{"formula": "hexagonal Hf3RhPd2Al3", "sg": "P-62m, No. 189", "xc": "PBEsol", "minimum optical phonon frequency ω_min at the Γ point (imaginary modes negative) [cm⁻¹]": 98.03}